Simulation summary

* tetragonal K<sub>2</sub>Mg<sub>2</sub>PSb (P4mm, tetragonal): TPSS formation energy -0.64 eV per atom
* rhombohedral Cs<sub>2</sub>H<sub>6</sub>GeO<sub>6</sub> (R-3, rhombohedral): SevenNet-l3i5 (machine-learned potential) (remark: doubtful: it relaxed to a cell whose proportions differ from the given one's by over 8%) formation energy -1.29 eV per atom
* tetragonal Mg<sub>2</sub>GeSiAs<sub>4</sub> (I-4, tetragonal): LDA formation energy -0.27 eV per atom
* L12 MnNi<sub>3</sub> (Pm-3m, cubic): r²SCAN formation energy -0.21 eV per atom